Calculated properties

compound & system & method & remark & result \\
\hline
chlorine-terminated Si(001)-2×1 surface with one carbon atom just beneath the reaction site & reaction SiH4(g) + Cl* → H* + SiH3Cl(g) (exchange with a surface group; the two bonds swap partners) at a surface Si atom, in-plane supercell area 2.36 nm² & r2SCAN+rVV10 & - & zero-point correction to the activation barrier (from the adsorbed state) 0.02 eV; zero-point correction to the transition-state energy (relative to the separated reactants) 0.05 eV; zero-point correction to the adsorption energy before reaction 0.03 eV; zero-point correction to the reaction energy (from the separated reactants to the separated products) 0.04 eV \\
Mo(110) (clean surface) & reaction MoO2Cl2 → MoO2Cl* + Cl* at a full inhibitor layer of 2,2,6,6-tetramethyl-3,5-heptanedione (enol) (bound by Hthd → C11H19O2* + ½ H2; 1.3 per nm²), 1.54 nm² slab cell, gas phase at 10 Pa & transition-state theory on optB88-vdW//r2SCAN+rVV10 & not checked against measurements; an upper limit; with estimated vibrations & log10 of the reaction probability per collision (400 °C) 0.0 \\
methylated a-SiO2 slab modeling SiOCH, bearing 2.8 Si-CH3 groups and 1.4 OH groups per nm² & reaction O-H* + Ru(cymene)(chd) → O-Ru(chd)(cymene·H)* (Ru(cymene)(chd) = (1,3-cyclohexadiene)(p-cymene)ruthenium) at a full inhibitor layer of acetic acid (bound by AcOH + OH* → C2H3O2* + H2O; 0.7 per nm²), 1.45 nm² slab cell, gas phase at 10 Pa & transition-state theory on optB88-vdW//r2SCAN+rVV10 & not checked against measurements; an unconfirmed saddle; one patch of a glass that a learned potential made; the slab may have a lower form; with estimated vibrations & log10 of the rate constant of the reaction from the adsorbed state in s⁻¹ (250 °C) -6.4 \\
short-circuited SrIrO3/KNbO3/SrIrO3 (001) capacitor with a tetragonal P4mm film and IrO2-terminated electrodes & 17 cation-containing layers, KO facing the electrodes, cubic SrIrO3 perovskite strained into registry with the film, atomically abrupt, monodomain & LDA on r2SCAN+rVV10 geometries & not checked against measurements; sensitive to spin; a band edge may be pinned at the Fermi level & out-of-plane electric field in the film (negative if it opposes the polarization) -2.6 MV/cm \\